Q: What does r2SCAN meta-GGA give for Hf3As (C2/c)?
A: The mean Bader charge (Hf) is 0.65 e and the mean Bader charge (As) is -1.95 e.